Formula  Theory  Remark  E_f [eV atom⁻¹]  experimental value
c-indium(III) oxide  vdW-DF2  doubtful: it includes the strain energy of another functional's geometry  -1.60  formation enthalpy -930.9 kJ/mol, or -1.93 eV/atom (298 K)